RPBE gives CH3I on unpassivated, bare Cu(111) (not dissociated, surface concentration 1.14E14 cm-2) a shortest bond from adsorbate I to surface Cu of 2.88 Å.